DFT results

compound  system  theory  remark  result
SiH₂F adsorbed on the Mo(110) surface  -  r2SCAN+rVV10//rev-vdW-DF2  the same calculation in rev-vdW-DF2 missed its lab check  formation energy E_f with respect to gaseous HF, SiH₄ and H₂ -3.57 eV
adsorbed C atom on CN-precovered Ru(0001), CN precoverage 3.9 × 10¹⁴ cm⁻²  supercell area of 1.02 nm²  optB88-vdW//rev-vdW-DF2  the same calculation in rev-vdW-DF2 missed its lab check on clean surfaces  E_f (vs. CH₄(g), H₂(g)) 1.63 eV; shift in adsorption energy vs. the clean surface (positive if weaker) 0.47 eV
amorphous InGaZnO₄ with one O atom replaced by N  O site originally coordinated by three In at 2.05, 2.06 and 2.12 Å, Fermi level at the CBM, relative to ½N₂ and ½O₂  HSE06  a learned potential made the glass; not checked against measurements, and a related check on crystals missed; one site in one model; includes a lasting rearrangement of the glass  defect formation energy E^f[X^q] for q = +1 5.80 eV